DFT results

Calculations on cubic Ge1 Li1 Mg1 [F4̄3m] with DFT-r2SCAN yield a cell volume per atom of 20.6 Å³ per atom.